DFT results

CuAsSe₂ in Pnma, #62, two-dimensional crystal, 1-layer-thick film by LDA → ionization potential 4.66 eV
Mg₂RuH₆ in Fm3̄m, #225, neutral Ru-site vacancy, 72 atoms per supercell by r2SCAN → net spin moment of the cell 2 μB, largest spin moment on one atom 0.134 μB
TiRh₂, (010)-oriented film, ~8 Å thick by vdW-DF3-opt2 → density of states within about 0.2 eV of the Fermi level 0.813 states/eV per atom
ScAlN₂(0 0 1) in P4/nmm, #129, 8.4 Å thick layer by PET-MAD-S 1.6 (machine-learned potential) → surface energy 1.09 J/m²
In2TeSe in R-3m by r2SCAN → lattice constant a 4.283 Å, lattice constant c 20.92 Å
USeTe(1 1 0) in Pnma, #62, 3.7 Å thick layer by LDA → net moment 0.67 μB per atom
GdPtP, (11-20) film, about 10 Å thick, with Y for the outermost Gd by r2SCAN → density of states within about 0.2 eV of the Fermi level 0.285 states/eV per atom, spin polarisation near the Fermi level 5.76 %, largest spin moment on one atom 7.091 μB
SrTiPt₂Al in I4̄m2, #119 by r2SCAN → density of states within about 0.4 eV of the Fermi level 0.868 states/eV per atom
NpOSe in P4/nmm, #129 by PBEsol (remark: doubtful) → density of states within about 0.4 eV of the Fermi level 1.670 states/eV per atom, spin polarisation near the Fermi level 98.56 %
Ba₆IrPtAu₂ in R3, #146, Hg at the Au position (site 2 of 2), doped with 7.14% mercury by r2SCAN → density of states within about 0.4 eV of the Fermi level 0.643 states/eV per atom
TaAsTe in Immm, (100) surface, 5.4 Å film by r2SCAN → mean distance to the nearest neighbour 2.627 Å, distance between the film's outermost nuclei 4.361 Å, shortest distance between two atoms 2.345 Å
Ta₅Mo₄Pt(1 0 1) in P4/mmm, #123, 6.3 Å thick layer by HISS (remark: doubtful) → density of states within about 0.2 eV of the Fermi level 0.563 states/eV per atom
Ga₂TeS in P6₃mc, #186, two-dimensional crystal, 1-layer-thick film by LDA (remark: doubtful) → ionization potential 4.92 eV
Ca₃Ag₈Ga in Cm, #8, neutral Ag-site vacancy (site 2 of 4), 36 atoms per supercell by OFR2 → density of states within about 0.4 eV of the Fermi level 0.418 states/eV per atom
Y₂NiZn₇ in P4̄m2, #115, neutral Ni-on-Zn antisite defect (site 5 of 5), 30 atoms per supercell by HSE06 → density of states within about 0.4 eV of the Fermi level 0.457 states/eV per atom
NbVO4 in Cmcm by PBEsol → net moment 0.33 μB per atom